DFT results

formula; case; functional; remark; defect level (-1/-2) above EV of a-SiO2 [eV]; conduction band minimum of amorphous SiO2 minus the (-1/-2) charge transition level [eV]
interstitial oxygen close to the interface of SiO2 with the (1-100) face of 4H-SiC; 4.7 Å into amorphous SiO2 from interface 2, bonded to 1 O + 1 Si at charge 0 and to 2 Si at charge -2; HSE06; "one site in one model; this method missed its lab check"; 3.79; 3.69